First-principles data

In experiments on Cs2BaCl4 (I-43d), the density is 3.75 g/cm³ (Eu-doped). When Cs2BaCl4 [I-42d] is calculated with r2SCAN+rVV10, the theoretical density is 3.86 g/cm³, the E_hull (compound itself excluded from the hull) is 31 meV per atom and the cohesive energy per atom is 3.90 eV atom⁻¹.
We ran r2SCAN+rVV10 on ScGe3Te6 [P2_1/m] and found that its theoretical density is 5.85 g/cm³, its E_hull (compound itself excluded from the hull) is 87 meV per atom, its cohesive energy per atom is 3.46 eV atom⁻¹ and its density of states at the Fermi level is 0.16 per eV per atom.